Computed values

- Ga1 In5 N6 (P3m1), +2.4% uniaxial strain along [0001], other dimensions held: SevenNet-0 (machine-learned potential) E_strain 5.665 meV/atom, longitudinal stress in uniaxial tension (+) or compression (−) 4.894 GPa